First-principles data

Fe5Ni3 (Cmmm)
functional: r2SCAN meta-GGA
bulk modulus: 180 GPa

CaCo2As2 (I4/mmm)
functional: r2SCAN meta-GGA
bulk modulus: 92 GPa

Nb3As (Pm-3n, No. 223)
functional: r2SCAN meta-GGA
bulk modulus: 188 GPa

Ag2PbHgSeS3 (Cm, No. 8)
functional: r2SCAN+rVV10
bulk modulus: 49 GPa

cubic Laves phase PrPt2
functional: r2SCAN meta-GGA
bulk modulus: 164 GPa

ErCu4Au (F-43m, No. 216)
functional: r2SCAN meta-GGA
bulk modulus: 136 GPa

Na6MgTi3Si2O8(PO4)4 (P1)
functional: r2SCAN+rVV10
bulk modulus: 101 GPa

Mo2NiB2 (Immm, No. 71)
functional: r2SCAN meta-GGA
bulk modulus: 316 GPa